Computed values

tetragonal Ti<sub>6</sub>CN<sub>2</sub> in P4<sub>2</sub>/mnm, no. 136
functional: phonons alone in r2SCAN, at 300 K
mean free path of electrons at 300 K in r2SCAN, with any correction for spin-orbit coupling: 5.3 nm
phonon-limited resistivity at 300 K: 29.05 μΩ cm

monoclinic LiMn<sub>3</sub>O<sub>6</sub> in C2/c, no. 15
functional: DFT-r2SCAN
largest atomic moment: 3.25 μB
magnetisation: 0.00 T
lead of parallel spins over the best other order: -27 meV per magnetic atom